Computed values

According to r²SCAN+rVV10, Bi3TeCl7 (P3m1) has a cell volume per atom of 33 Å³ per atom.